Computed values

When interstitial Cl in amorphous InGaZnO4 (at a site where it rests at charge -1 as a chloride ion, with Cl bonded to Ga at 2.35 Å, Zn at 2.54 Å, Fermi level at the conduction band minimum, against ½Cl2) is calculated with HSE06 (remark: a learned potential made the glass; not checked against measurements; one site in one model), the formation energy (charge -1) is -0.58 eV.

When a surface O atom (bonded to 3 Ru; level with the surface's top heavy atom; one of 4 alike) of Ru(0001)-p(2×2)-O (θ = 1/4, hcp sites) is calculated with r2SCAN on r2SCAN+rVV10 geometries, the Bader charge of O (ground state) is -0.87 e and the Bader charge of O (with the core hole, counting its charge) is -0.65 e.

We ran rev-vdW-DF2//r2SCAN+rVV10 on the etch step (*NH)(*O)2SiF + H2O(g) → (*O)2SiF(OH) + *NH2 (H2O breaking the Si-N back bond; NH in place of one of the site's O neighbours) on α-cristobalite SiO2(101) with 4.9 single silanols per nm² (1.63 nm² cell) (remark: not checked against measurements) and found that its adsorption energy before reaction (negative if bound) is -0.56 eV and its reaction energy (from the separated reactants to the product, at the best site found) is 0.04 eV.

When a free-standing 2.23 nm thick (110) film of Mo [Im-3m] (10 atomic layers, 300 K, current along [1-1-1]) is calculated with PBEsol + non-self-consistent spin-orbit coupling on rescaled r2SCAN geometries (remark: not checked against measurements), the ballistic conductance per width (Fermi level shifted by -0.2 eV) is 36.0 G₀/nm, the ballistic conductance per width (Fermi level shifted by -0.1 eV) is 36.5 G₀/nm, the ballistic conductance per width (Fermi level shifted by +0.1 eV) is 39.6 G₀/nm and the ballistic conductance per width (Fermi level shifted by +0.2 eV) is 42.9 G₀/nm.

When the reaction Hf* + F* + HCl(g) → HfCl* + HF(g) at a top Hf atom (originally bonded to 5 F and 1 O) on amorphous HfO<sub>2</sub> film surface carrying 6.7 fluorine atoms per nm² (1.19 nm² cell) is calculated with RPBE//r2SCAN+rVV10 (remark: not checked against measurements; one patch of a glass that a learned potential made; the surface is metastable, as it has a lower form), the reaction energy of the ligand's uptake is 0.47 eV.

We ran r2SCAN+rVV10 on the reaction Ga(CH3)3(g) + NH2* → NH(Ga(CH3)2)* + CH4(g) (exchange with a surface group; the two bonds swap partners) at a surface Al atom on AlN(0001) surface with spectator H adatoms away from the reaction site (H on three top atoms in four, a neighbouring Al bears H, 1.00 nm² cell) (remark: not checked against measurements; the surface rearranged as it relaxed) and found that its adsorption energy before reaction (negative if bound) is -0.53 eV, its reaction energy (from the separated reactants to the separated products) is -1.33 eV, its reaction energy (from the separated reactants to the adsorbed products, before desorption) is -1.87 eV and its desorption energy of the gaseous product is 0.54 eV.

We ran transition-state theory on r2SCAN+rVV10 on a single Mo adatom on a single pseudomorphic layer of Ag on W(110) (remark: not checked against measurements; the clean slab's structure differs between functionals; the added element's arrangement is assumed) and found that its rate per path of hopping in the easiest direction (25 °C) is 1.1e+09 s⁻¹, its rate per path of hopping in the easiest direction (100 °C) is 4.8e+09 s⁻¹, its rate per path of hopping in the easiest direction (250 °C) is 2.6e+10 s⁻¹ and its rate per path of hopping in the easiest direction (400 °C) is 6.4e+10 s⁻¹.

When the band of the rock of CH2 bonded to C and N (mixed with the rock of CH3 bonded to C; 4 modes per cell) at the reacting site after the step Hf(NEtMe)4 → Hf(NEtMe)3* + NEtMe* on clean silicon (100) surface with p(2×2) dimer buckling (1.2 nm² cell) is calculated with PBEsol (remark: not checked against measurements; the product may have lower forms; rough, from few k-points), the infrared intensity (per cell, summed over both in-plane directions) is 28 km/mol.

We ran PBEsol on trisilicon tetranitride [P6<sub>3</sub>/m] (β-Si3N4-type structure, in tension along [10-10], other stresses relaxed) and found that its true tensile stress (at 22.5% tensile strain) is 59.9 GPa, its true tensile stress (at 23.1% tensile strain) is 59.8 GPa and its true tensile stress (at 23.8% tensile strain) is 19.4 GPa.

When a substitutional fluorine impurity (F_O) in amorphous In-Ga-Zn-O of composition In:Ga:Zn = 2:1:1 (at an O site originally bonded to Ga at 1.86 Å, Ga at 1.88 Å, Zn at 2.10 Å, In at 2.14 Å) is calculated with r2SCAN (remark: a learned potential made the glass; not checked against measurements; one site in one model), the reaction energy of filling the O vacancy (negative if favourable) (from ½F2, charge 0 when empty and +1 when filled, Fermi level at the conduction band minimum) is -4.64 eV and the reaction energy of filling the O vacancy (negative if favourable) (from ½F2, charge +2 when empty and +1 when filled, Fermi level at the conduction band minimum) is -4.38 eV.

When the oxidative addition (OA) saddle point of the gas-phase reaction PtCl2(CO)2 + SiH4 → PtH(SiH3)Cl2(CO)2 (via the spin-singlet route) is calculated with ωB97X-D3(BJ), the Si-H distance (breaking bond) is 1.61 Å, the Si-H Mayer bond order (breaking bond) is 0.67, the Pt-Si distance (forming bond) is 2.65 Å, the Pt-Si Mayer bond order (forming bond) is 0.32, the Pt-H distance (forming bond) is 1.78 Å and the Pt-H Mayer bond order (forming bond) is 0.25.

When dissociation of adsorbed CH<sub>2</sub>OH into CHOH* and H* on Si-terminated TaSi<sub>2</sub>(10-12) is calculated with rev-vdW-DF2 (remark: not checked against measurements; the surface itself rearranges), the reaction energy (each species adsorbed separately) is 0.41 eV.

When the gas-phase reaction GeF4(C2H4) → GeF4 + C2H4 is calculated with r2SCAN-D4//PBE0-D3(BJ) (remark: not checked against measurements; a ligand is only loosely held), the bond dissociation enthalpy at 298 K is 11.1 kJ/mol.

We ran ωB97M-V/SMD//B3LYP-D4 on the Si–Ge bond-breaking step for Si(OSiH<sub>3</sub>)(GeH<sub>3</sub>)<sub>2</sub>-GeH<sub>3</sub> + HF<sub>2</sub>⁻ in aqueous solution (cluster model of the SiGe underlying the native oxide) (3 further explicit waters, etchant at 1 mol/L, associative path) (remark: this method missed its lab check; no saddle was found, so a constrained structure stands in for it) and found that its electronic energy of the second transition state relative to the separated reactants (Si-Ge breaks) is -8.4 kJ/mol.

We ran r2SCAN on HSE06 geometries on a carbon-on-oxygen substitution neighboring an oxygen vacancy in ordered Hf<sub>0.5</sub>Zr<sub>0.5</sub>O<sub>2</sub> [Pc] (polar orthorhombic phase, Hf and Zr in alternate (001) planes, charge +1, spin 1/2, on the O site with 2 Hf and 2 Zr at a mean 2.19 Å and the O site with 2 Hf and 2 Zr at a mean 2.19 Å, about C1 symmetry, nucleus: C with 2 Hf at 2.15 to 2.19 Å and 2 Zr at 2.32 to 2.45 Å, part of the defect and with the most spin) (remark: this charge is never the stable one; in a test radical the isotropic part was over 25% off the all-electron value) and found that its isotropic ¹³C hyperfine coupling a is 92.0 MHz and its axial ¹³C hyperfine coupling b (A∥ = a + 2b) is 58.6 MHz.

We ran RPBE//rev-vdW-DF2 on the reaction Rh(chd)* + O* → Rh* + cyclo[CH(O)CH2CH2CHCHCH]* on Rh(111) (chd: 1,3-cyclohexadiene) (remark: the saddle is only one stage's, and another may be higher; DFT didn't follow the whole path) and found that its activation barrier from the separately adsorbed reactants is 2.29 eV.

When RuO4 adsorbed on a full inhibitor layer of 1-hexyne (bound by BuCCH → C6H9* + ½ H2; 6.1 per nm²) on clean Cu(111) surface (1.48 nm² cell) is calculated with transition-state theory on rev-vdW-DF2//r2SCAN+rVV10 (remark: not checked against measurements; each molecule is taken to wait as the bound ion; it binds more strongly between the inhibitors; the adsorbed precursor is ionized, so this holds only at about one per cell; with estimated vibrations), the Arrhenius activation energy of molecular desorption (250 °C) is 0.83 eV, the log10 of the rate constant of molecular desorption in s⁻¹ (150 °C) is 5.5, the log10 of the rate constant of molecular desorption in s⁻¹ (250 °C) is 7.4 and the log10 of the rate constant of molecular desorption in s⁻¹ (350 °C) is 8.7.

When gaseous RhOI (name: iodooxorhodium) is calculated with ωB97M-V//ωB97X-D3(BJ) (remark: not checked against measurements), the adiabatic electron affinity is 3.08 eV.

We ran CCSD(T)//ωB97X-D3(BJ) on the gas-phase dissociative electron attachment e⁻ + MoO2(OMe)2 → MoO(OMe)2 + O⁻ (remark: not checked against measurements; some of this molecule's thresholds have a large triples correction; a ground state's spin is unsure) and found that its thermochemical threshold energy at 0 K is 5.21 eV.

We ran rev-vdW-DF2 on the reaction Co(tmeda)* → Co(CH3N(CH2)CH2CH2N(CH3)CH3)* + H* on Si-terminated CoSi2(111) (tmeda: tetramethylethylenediamine) (remark: this method missed its lab check) and found that its activation barrier from the adsorbed reactant is 1.20 eV.

When a nitrogen-on-oxygen substitution neighboring an oxygen vacancy in sapphire (aluminium oxide) (charge +3, atom: O with 1 N at 1.56 Å and 2 Al at 1.88 Å, 1.6 Å from the defect) is calculated with HSE06 ΔSCF on r2SCAN geometries (remark: such values missed their lab check), the core-level O 1s binding-energy shift (relative to the perfect crystal) is 2.14 eV.

When the decomposition of adsorbed SiCl<sub>2</sub>N(C(CH<sub>3</sub>)(NCH<sub>3</sub>))(CH<sub>3</sub>) to adsorbed N,N'-dimethylacetamidinate and adsorbed SiCl<sub>2</sub> over the Ru/Si-terminated (110) surface of RuSi in the CsCl structure (Me-amd: N,N'-dimethylacetamidinate) is calculated with rev-vdW-DF2 (remark: this method missed its lab check), the activation barrier from the adsorbed reactant is 0.39 eV.

When tantalum mononitride [Fm-3m] (in tension along [110], other stresses relaxed) is calculated with r2SCAN (remark: this method missed its lab check; in r2SCAN the structure is unstable, or nearly so, even before it's strained; earlier instabilities weren't tested), the ideal tensile strength (first peak of the true stress) is 9.50 GPa and the ratio of the ideal strength to the Young's modulus is 0.058.

We ran scalar-relativistic r2SCAN on a single gas-phase pair of neutral Li and As atoms (lowest electronic state found, the interaction energy over the bare nuclei's repulsion) (remark: not checked against measurements) and found that its screening function (0.8 Å apart) is 0.0279, its screening function (0.9 Å apart) is 0.0201, its screening function (1 Å apart) is 0.0149, its screening function (1.1 Å apart) is 0.0113, its screening function (1.2 Å apart) is 0.00868 and its screening function (1.3 Å apart) is 0.00670.